Computed values

[HSE06] gallium arsenide, S_As–O_As complex, charge +1, spin 1/2, about Cs symmetry, nucleus: As with 4 Ga at 2.43 to 2.46 Å, 6.19 Å from the atom with the most spin (remark: this charge is never the stable one; the isotropic part lacks core polarization; in a test radical the isotropic part was over 25% off the all-electron value): Fermi contact hyperfine constant of ⁷⁵As = 16.3 MHz, ⁷⁵As anisotropic hyperfine constant b (A∥ = a + 2b) = 4.41 MHz
[DD-PBE0 on HSE06 geometries] bixbyite indium oxide, As_O, charge +2, spin 1/2, about C1 symmetry, nucleus: As with 1 O at 1.79 Å and 3 In at 2.43 to 2.76 Å, part of the defect and with the most spin (remark: this charge is never the stable one; the isotropic part lacks core polarization): Fermi contact hyperfine constant of ⁷⁵As = -53.5 MHz, ⁷⁵As anisotropic hyperfine constant b (A∥ = a + 2b) = 224 MHz
[DD-PBE0 on HSE06 geometries] gallium nitride, F_i–As_N complex, charge 0, spin 1/2, about Cs symmetry, nucleus: As with 1 F at 2.15 Å and 4 Ga at 2.30 to 2.40 Å, part of the defect and with the most spin (remark: this charge is never the stable one; the isotropic part lacks core polarization): Fermi contact hyperfine constant of ⁷⁵As = 44.8 MHz, ⁷⁵As anisotropic hyperfine constant b (A∥ = a + 2b) = 167 MHz